KNa2Sb4Zn2 (space group P4/nmm) | r²SCAN, for the best-conducting or the mean polarisation | energy of the lowest plasmon for the best-conducting or the mean polarisation: 1.99 eV
CSiTi2 MAX phase, wavelength: 532, thickness: 10 | PBEsol, for the best-conducting or the mean polarisation | energy of the lowest plasmon for the best-conducting or the mean polarisation: 17.47 eV
Ga3Mg14Sr2 (space group R-3m), wavelength: 350, thickness: 10 | PBEsol, for the best-conducting or the mean polarisation | energy of the lowest plasmon for the best-conducting or the mean polarisation: 10.90 eV
AsPtSr (space group P6_3/mmc), wavelength: 633, thickness: 10 | PBEsol, for the best-conducting or the mean polarisation | energy of the lowest plasmon for the best-conducting or the mean polarisation: 3.12 eV
BaIn4Ir (space group Pmma) | r²SCAN, for the best-conducting or the mean polarisation | energy of the lowest plasmon for the best-conducting or the mean polarisation: 11.76 eV
In4PSi (space group P-3m1), wavelength: 532, thickness: 10 | PBEsol, for the best-conducting or the mean polarisation | energy of the lowest plasmon for the best-conducting or the mean polarisation: 12.41 eV
Nb2PdS6 (space group C2/m) | r²SCAN+rVV10, for the best-conducting or the mean polarisation | energy of the lowest plasmon for the best-conducting or the mean polarisation: 21.88 eV
BiSbSc2 (space group R-3m) | r²SCAN, for the best-conducting or the mean polarisation | energy of the lowest plasmon for the best-conducting or the mean polarisation: 15.46 eV
Au4Ca3 (space group R-3) | r²SCAN, for the best-conducting or the mean polarisation (remark: above a zero of ε1 at 3.85 eV that is too damped to count) | energy of the lowest plasmon for the best-conducting or the mean polarisation: 10.92 eV
Lu2Te (space group R-3m) | r²SCAN+rVV10, for the best-conducting or the mean polarisation | energy of the lowest plasmon for the best-conducting or the mean polarisation: 13.22 eV
CCdMg6Ta2 (space group P-3m1) | r²SCAN, for the best-conducting or the mean polarisation | energy of the lowest plasmon for the best-conducting or the mean polarisation: 14.00 eV
Pd2Pb3 (space group P63/mmc) | r²SCAN, for the best-conducting or the mean polarisation | energy of the lowest plasmon for the best-conducting or the mean polarisation: 12.36 eV
CaNi2Si2 (space group I4/mmm) | r²SCAN, for the best-conducting or the mean polarisation | energy of the lowest plasmon for the best-conducting or the mean polarisation: 16.70 eV
PVZr (space group Pnma) | r²SCAN, for the best-conducting or the mean polarisation (remark: above a zero of ε1 at 0.87 eV that is too damped to count) | energy of the lowest plasmon for the best-conducting or the mean polarisation: 20.14 eV
AcBiI (space group Cmcm), wavelength: 633, thickness: 10 | r²SCAN, for the best-conducting or the mean polarisation | energy of the lowest plasmon for the best-conducting or the mean polarisation: 11.28 eV | photon energy at which transitions between bands give an ε2 of 1 for the best-conducting or the mean polarisation: 0.44 eV
Ge3Na3Ni (space group Cmcm), wavelength: 633, thickness: 10 | r²SCAN+rVV10, for the best-conducting or the mean polarisation (remark: above a zero of ε1 at 1.02 eV that is too damped to count) | energy of the lowest plasmon for the best-conducting or the mean polarisation: 13.82 eV
C14 YMg2 (space group P63/mmc) | r²SCAN, for the best-conducting or the mean polarisation | energy of the lowest plasmon for the best-conducting or the mean polarisation: 11.32 eV
LuMgPd2 (space group Fm-3m) | r²SCAN, for the best-conducting or the mean polarisation | energy of the lowest plasmon for the best-conducting or the mean polarisation: 11.58 eV
Cu2MgSc (space group Fm-3m), wavelength: 250, thickness: 10 | PBEsol, for the best-conducting or the mean polarisation (remark: above a zero of ε1 at 3.51 eV that is too damped to count) | energy of the lowest plasmon for the best-conducting or the mean polarisation: 12.85 eV
LiPtSb (space group F-43m), wavelength: 633, thickness: 10 | PBEsol, for the best-conducting or the mean polarisation (remark: above a zero of ε1 at 2.80 eV that is too damped to count) | energy of the lowest plasmon for the best-conducting or the mean polarisation: 14.56 eV
SrTe3 (space group Cmcm) | r²SCAN+rVV10, for the best-conducting or the mean polarisation | energy of the lowest plasmon for the best-conducting or the mean polarisation: 3.64 eV
CdHg (space group P6/mmm), wavelength: 633, thickness: 10 | r²SCAN, for the best-conducting or the mean polarisation | energy of the lowest plasmon for the best-conducting or the mean polarisation: 7.22 eV
Au3CaP2 (space group P6_3/mmc), wavelength: 633, thickness: 10 | PBEsol, for the best-conducting or the mean polarisation | energy of the lowest plasmon for the best-conducting or the mean polarisation: 1.66 eV | photon energy at which transitions between bands give an ε2 of 1 for the best-conducting or the mean polarisation: 0.36 eV
InPt2Y (space group Fm-3m), wavelength: 633, thickness: 10 | PBEsol, for the best-conducting or the mean polarisation (remark: above a zero of ε1 at 2.46 eV that is too damped to count) | energy of the lowest plasmon for the best-conducting or the mean polarisation: 11.95 eV